At the r²SCAN+rVV10 level, an isolated Mo atom on suspended defect-free single-layer 2H-WSe2, strained 2% biaxially in tension (remark: this method missed its lab check; the top is a crossing of two electronic states) shows a transition-state energy for penetration relative to the free atom of 0.04 eV and a relative energy of the pass-through transition state (zero: Mo atom in its bulk) of 6.03 eV. At the rev-vdW-DF2 level, an ordered monolayer of the carboxylic acid C13H10O2 (R-COOH → RCOO* + H*, R = biphenyl-4-yl, H* on a surface anion) on pristine m-HfO2(-111) (grafting density 4.58 molecules/nm², 2 per simulation cell) (remark: this kind of calculation missed its lab check; such changes were mostly too negative) shows a ΔΦ (vacuum level shift, no band bending) of -2.14 eV. At the HSE06 on r²SCAN geometries level, an In atom (bonded to 6 O; 2.24 Å from the defect) at interstitial H (charge -1; as a hydroxyl; nearest metals In at 2.2 Å, Zn at 2.4 Å, Zn at 2.5 Å, In at 2.5 Å and In at 2.9 Å) in amorphous 5:1:6 indium-gallium-zinc oxide (remark: such values missed their lab check, which had only other elements; a learned potential made the glass; metals trap two of the electrons, and in HSE06 such forms are almost never as stable as charge +1; includes a lasting rearrangement of the glass) shows a ¹¹⁵In nuclear quadrupole coupling constant (C_Q) of 157 MHz. At the ωB97M-V//r²SCAN+rVV10 level, the reaction Ti* + 2 BBr3(g) → [2 B in Ti's place, with 2 Br adsorbed]* + TiBr4(g) at a top Ti atom (originally bonded to 5 O) on clean (110) facet of rutile-structured TiO2 (simulation cell with a 1.15 nm² cross-section parallel to the surface) (remark: not checked against measurements; sensitive to the slab's thickness) shows a reaction energy of the conversion of -3.63 eV. According to r²SCAN+rVV10, a C atom (in C3H9Si; bonded to 3 H and Si; one of 3 alike) of reacted SiMe3(OEt) (split into C3H9Si (on O) and C2H5O (on Mo)) on Mo(110), with half a layer of O in threefold hollows (2×1) (coverage 0.89 per nm²) (remark: other products may be lower) has a smallest bonded C–H distance of 1.09 Å, a d_max(C–H) of 1.10 Å, a carbon–silicon bond length of 1.86 Å and a Δz above the uppermost heavy atom of the adsorbate-free surface of 2.3 Å. According to optB86b-vdW, a stack of MoS2, MoS2 and WS2 (bottom to top) in AbA BcB AbA stacking (bottom-up stacking notation, uppercase anions, strained into a commensurate 1×1 cell) (remark: not checked against measurements) has a theoretical E_gap of 1.1 eV. At the rev-vdW-DF2 level, O2(ads) → 2 O(ads) on acac-covered Ru(0001) (2.5 ligands nm⁻²) (1.59 nm² cell, acac: acetylacetonate) (remark: not checked against measurements; an adsorbed state may be short-lived) shows a surface reaction energy ΔE, each adsorbate in its own cell of -3.35 eV. According to DD-r²SCAN, As on the Si site (As_{Si}) in beta-silicon nitride (N↑ − N↓ equivalent to 1 μB at q = 0 and 0 μB at q = -1, higher-lying local minimum at q = 0) (remark: it has rearranged away from the named sites; one charge is never the lowest (negative U); such values missed their lab check) has a Franck–Condon shift dFC in charge state 0, from the geometry of charge state -1 of 0.95 eV, a Huang–Rhys factor in charge state 0, starting from the geometry of charge state -1 of 12, an effective mode energy in charge state 0, one-dimensional 0/-1 configuration coordinate of 72 meV, a Franck–Condon shift dFC in charge state -1, from the geometry of charge state 0 of 1.01 eV, a Huang–Rhys factor in charge state -1, starting from the geometry of charge state 0 of 12 and an effective mode energy in charge state -1, one-dimensional 0/-1 configuration coordinate of 81 meV. According to ωB97M-V//ωB97X-D3(BJ), the reaction GaClI⁺(g) → GaI⁺(g) + Cl(g) (remark: not checked against measurements) has an E_diss at 0 K of 3.50 eV. At the ωB97M-V/C-PCM//B3LYP-D4 level, the aqueous oxidation of the Ge-H bond of Ge(GeH3)2F-H (a cluster model of germanium) by H2O2 (3 further explicit waters, etchant at 1 mol/L, multistep oxidation) (remark: this method missed its lab check; probably too high, as this functional overestimates saddles with a long O-O bond; ωB97M-V's barriers for Ge and SiGe are far above those from measured etch rates) shows a ΔG‡ at 25 °C (maximum rise in G from the reactants or any prior minimum) of 153.2 kJ/mol and a log10 k (Eyring, per bond, k in s⁻¹, 25 °C, 1 M etchant) of -14.1. According to r2SCAN, an ordered alloy formed by replacing 1 out of every 16 Si atoms with As in silicon (#227) (F-43m Si15As cell, zero net charge, (111)[11-2] shear deformation with all other strains free to relax) has a strain energy at 38.5% shear strain of 275.2 meV per atom, a strain energy at 42% shear strain of 314.6 meV per atom, a strain energy at 45.5% shear strain of 355.0 meV per atom and a strain energy at 49% shear strain of 392.9 meV per atom. At the HSE06 level, β-zirconium monosilicide (remark: not checked against measurements) shows a specific Sharvin conductance, (111) plane of 0.305 ×10¹⁵ S/m² and an average Sharvin conductance per unit area over all plane orientations of 0.314 ×10¹⁵ S/m².